Computed values

At the DFT (LDA) level, a neutral vacant O site (Va_O) (site 1 of 3) in ReBiO4 [Cmcm] (24-site supercell) shows a largest shift of a host atom of 0.315 Å.

At the r2SCAN+rVV10 level, WMoSe4 [C2/m] shows a mean spacing of the layers of 6.565 Å.